formula, case, theory, remark, "log10 of the permeability in mol/(m s Pa) (that cell's, dilute gas, 25 °C)"
amorphous SiO2 of low density, "one Cl2 molecule, at one cell's bottleneck, in a ring of 10 Si and 10 O atoms, centred 2.81 Å from the nearest atom of the undisturbed glass, closest contact Cl to O 2.98 Å", transition-state theory on r²SCAN+rVV10, not checked against measurements; the glass is a bond-switching model; may hold only below about 10^3 Pa; uncertain by an order of magnitude or more; a real film may be far more permeable, -13.1